With r2SCAN with HSE06 band edges, we obtain for arsenic at an interstitial site (As_{i}) in bixbyite indium oxide (No. 206) a trap level Et − Ev (+/0) of 2.57 eV.
With HSE06, we obtain for a vacancy on the beryllium sublattice (V_{Be}) in Ag2BeSnSe4 (No. 82) (remark: further charges may be stable) a trap level Et − Ev (0/-) of 0.38 eV, a trap depth Ec − Et (0/-) of 1.05 eV, a trap level Et − Ev (-/2-) of 0.63 eV and a trap depth Ec − Et (-/2-) of 0.80 eV.
Calculations on S vacancy in galena (PbS) (Fm-3m) with HSE06 (remark: further charges may be stable) yield a trap level Et − Ev (2+/0) of 0.72 eV and a trap depth Ec − Et (2+/0) of 0.08 eV.
With r2SCAN with HSE06 band edges, we obtain for interstitial strontium (Sr_{i}) in SrCuAs (No. 194) (remark: further charges may be stable) a trap level Et − Ev (2+/+) of 0.25 eV, a trap depth Ec − Et (2+/+) of 0.28 eV, a trap level Et − Ev (+/0) of 0.49 eV and a trap depth Ec − Et (+/0) of 0.04 eV.
With HSE06, we obtain for nitrogen on the germanium site (N_{Ge}) in SrMgGe (No. 62) a trap level Et − Ev (+/0) of 0.17 eV and a trap depth Ec − Et (+/0) of 0.23 eV.
Calculations on interstitial aluminum (Al_{i}) in lithium aluminum nitride (Li3AlN2) (No. 206) with HSE06 (remark: further charges may be stable) yield a trap level Et − Ev (3+/2+) of 3.25 eV, a trap depth Ec − Et (3+/2+) of 0.90 eV, a trap level Et − Ev (2+/+) of 3.61 eV and a trap depth Ec − Et (2+/+) of 0.54 eV.
Calculations on selenium on the antimony site (Se_{Sb}) in CdSb-type zinc monoantimonide with HSE06 (remark: further charges may be stable) yield a trap level Et − Ev (+/-) of 0.26 eV, a trap depth Ec − Et (+/-) of 0.36 eV, a trap level Et − Ev (-/3-) of 0.62 eV and a trap depth Ec − Et (-/3-) of 0.00 eV.
Calculations on W on As's site in PbAs2O6 (P-31m) with r2SCAN with HSE06 band edges yield a trap level Et − Ev (+/0) of 2.34 eV, a trap depth Ec − Et (+/0) of 1.52 eV, a trap level Et − Ev (0/-) of 3.38 eV and a trap depth Ec − Et (0/-) of 0.48 eV.
Calculations on Sb vacancy in RhSbSe (P213) with DD-RSH-CAM yield a trap level Et − Ev (+/0) of 0.34 eV and a trap depth Ec − Et (+/0) of 0.67 eV.
Calculations on Mn on Mg's site in CaMg3SiN4 (I41/a) (site 16f at 0.02 0.09 0.06) with r2SCAN with HSE06 band edges yield a trap level Et − Ev (2+/+) of 1.08 eV, a trap depth Ec − Et (2+/+) of 2.62 eV, a trap level Et − Ev (+/0) of 1.56 eV and a trap depth Ec − Et (+/0) of 2.14 eV.
With r2SCAN with HSE06 band edges, we obtain for W on Ta's site in LiTa3O8 (C2/c) (site 8f at 0.24 0.09 0.75) a trap level Et − Ev (2-/3-) of 4.79 eV and a trap depth Ec − Et (2-/3-) of 0.15 eV.
With DD-RSH-CAM, we obtain for a copper-on-zirconium antisite (Cu_{Zr}) in KCuZrSe3 (No. 63) (remark: further charges may be stable) a trap level Et − Ev (2-/3-) of 1.13 eV and a trap depth Ec − Et (2-/3-) of 0.12 eV.
Calculations on bismuth on the hafnium site (Bi_{Hf}) in ferroelectric orthorhombic hafnium oxide with r2SCAN with HSE06 band edges (remark: further charges may be stable) yield a trap level Et − Ev (+/-) of 2.05 eV and a trap depth Ec − Et (+/-) of 4.03 eV.
Calculations on aluminum on the tin site (Al_{Sn}) in Ba2TiSnO6 (No. 225) with r2SCAN with HSE06 band edges (remark: further charges may be stable) yield a trap level Et − Ev (+/-) of 0.97 eV.
With DD-RSH-CAM, we obtain for a vacancy on the germanium sublattice (V_{Ge}) in FeSi-type RuGe (remark: further charges may be stable) a trap level Et − Ev (-/2-) of 0.10 eV and a trap depth Ec − Et (-/2-) of 0.26 eV.
Calculations on a pair made of nitrogen on the oxygen site and hafnium on the aluminum site (N_{O}–Hf_{Al}) in rhombohedral lanthanum aluminate with HSE06 (remark: Hf_Al–N_O(+5) is lower with its parts further apart; Hf_Al–N_O(+5) may not be converged; Hf_Al–N_O(+4) has rearranged away from the named sites; Hf_Al–N_O(+4) may not be converged) yield a trap level Et − Ev (5+/4+) of 0.24 eV and a trap depth Ec − Et (5+/4+) of 5.23 eV.
With HSE06, we obtain for a vacancy on the antimony sublattice (V_{Sb}) in antimony telluride (Sb2Te3) (No. 12) (site 4i at 0.02 0 0.29) a trap level Et − Ev (+/-) of 0.27 eV, a trap depth Ec − Et (+/-) of 0.25 eV, a trap level Et − Ev (-/3-) of 0.28 eV and a trap depth Ec − Et (-/3-) of 0.24 eV.
With HSE06, we obtain for chromium on the indium site (Cr_{In}) in In2AlAs3 (No. 119) a trap level Et − Ev (0/-) of 0.67 eV and a trap depth Ec − Et (0/-) of 0.45 eV.
With r2SCAN with HSE06 band edges, we obtain for promethium on the niobium site (Pm_{Nb}) in R-niobium pentoxide (remark: further charges may be stable; 4f levels left out) a trap level Et − Ev (0/2-) of 1.62 eV and a trap depth Ec − Et (0/2-) of 2.11 eV.
Calculations on gadolinium on the lanthanum site (Gd_{La}) in La3CuGeSe7 (No. 173) with r2SCAN+rVV10 with HSE06 band edges (remark: 4f levels left out) yield a trap level Et − Ev (+/0) of 0.01 eV and a trap depth Ec − Et (+/0) of 2.13 eV.
With DD-RSH-CAM, we obtain for a vacancy on the oxygen sublattice (V_{O}) in Cu2MoO4 (No. 70) a trap level Et − Ev (2+/+) of 0.79 eV, a trap depth Ec − Et (2+/+) of 2.75 eV, a trap level Et − Ev (+/0) of 1.34 eV, a trap depth Ec − Et (+/0) of 2.21 eV, a trap level Et − Ev (0/-) of 2.35 eV and a trap depth Ec − Et (0/-) of 1.19 eV.
With HSE06, we obtain for a vacancy on the oxygen sublattice (V_{O}) in MgPt3O6 (No. 65) (site 8p at 0.21 0.37 0) (remark: further charges may be stable) a trap level Et − Ev (0/-) of 0.33 eV and a trap depth Ec − Et (0/-) of 1.00 eV.
Calculations on interstitial barium (Ba_{i}) in tetragonal barium titanate with r2SCAN with HSE06 band edges (remark: By its imaginary polar vibration the perfect crystal would distort at 0 K, and these numbers are for the undistorted form) yield a trap level Et − Ev (2+/+) of 3.31 eV and a trap level Et − Ev (+/0) of 3.31 eV.
With r2SCAN with HSE06 band edges, we obtain for interstitial B in SnB4O7 (Pmn21) (remark: further charges may be stable) a trap level Et − Ev (3+/2+) of 3.00 eV, a trap depth Ec − Et (3+/2+) of 1.79 eV, a trap level Et − Ev (2+/+) of 3.44 eV and a trap depth Ec − Et (2+/+) of 1.35 eV.